TaGe2 (No. 180); PET-OMat-S (machine-learned potential); ΔE relative to the MoSi2-type structure: -60.11 meV per atom